Computed values

HfZrO4 (space group Pc), Y on Zr's site next to Y on Zr's site, polar orthorhombic phase, Hf and Zr in alternate (001) planes, charge -1, spin 1/2, about C1 symmetry, nucleus: Hf with 7 O at 2.09 to 2.25 Å, 2.1 Å from the atom with the most spin by DFT-HSE06 (remark: this charge is never the stable one; the isotropic part lacks core polarization) → smallest-magnitude principal value of the ¹⁷⁷Hf hyperfine tensor -19.0 MHz, intermediate-magnitude principal value of the ¹⁷⁷Hf hyperfine tensor -19.4 MHz, largest-magnitude principal value of the ¹⁷⁷Hf hyperfine tensor -21.2 MHz
monoclinic HfO2, substitutional Ta impurity at the Hf site next to a substitutional Sc impurity at the Hf site, charge -1, spin 1/2, about C1 symmetry, nucleus: Hf with 7 O at 2.05 to 2.25 Å, 3.44 Å from the atom with the most spin by DFT-HSE06 (remark: hardly checked against measurements for such a metal; the isotropic part lacks core polarization) → smallest-magnitude principal value of the ¹⁷⁷Hf hyperfine tensor 12.0 MHz, intermediate-magnitude principal value of the ¹⁷⁷Hf hyperfine tensor 12.5 MHz, largest-magnitude principal value of the ¹⁷⁷Hf hyperfine tensor 13.1 MHz